Computed values

| Formula | Symmetry | System | Theory | Remark | Result |
|---|---|---|---|---|---|
| MgZn2O3 | Cc | N substituting for O (site 1 of 3), 1 in 18 | hybrid DFT (HSE06) | - | theoretical gap between the highest occupied and lowest unoccupied levels 1.979 eV; total spin moment m_s of the cell 1 Bohr magnetons; largest atomic spin magnetic moment 0.663 Bohr magnetons |
| MgS2Te2Zn3 | Pm | V(Te) (q = 0) (next to 1 Mg and 3 Zn), 32-atom cell | hybrid DFT (HSE06) | - | theoretical largest gap near E_F 2.207 eV; theoretical gap between the highest occupied and lowest unoccupied levels 2.207 eV |
| MgPd2Zr | Fm-3m | (110) surface, 6.9 Å film | hybrid DFT (HSE06) | - | theoretical E_gap 0.0 eV |
| Co4NiPd | P-6m2 | (11-20) surface, 5.1 Å film | BEEF-vdW | - | DOS within ~0.2 eV of E_F 1.116 states/eV per atom; largest atomic spin magnetic moment 1.921 Bohr magnetons |
| Br5ClCs2Ti | I4mm | - | DFT (PBEsol) | doubtful | average electron effective mass 1.81 m0 |
| iridium monosilicide | P21/c | (010) surface, 11.4 Å film | BEEF-vdW | doubtful: it includes the strain energy of another functional's geometry | specific surface energy 2.1 J/m² |
| Co2Sn4Zn | R-3m | Zn(Co) (q = 0), 28-atom cell, from the pure elements | DFT (PBEsol) | - | formation energy E_f 0.6 eV |
| Br5Li3Tl2 | C2/m | V(Br) (q = 0) (site 1 of 3), 30-atom cell | MGGAC | - | total spin moment m_s of the cell 0.999 Bohr magnetons; largest atomic spin magnetic moment 0.039 Bohr magnetons |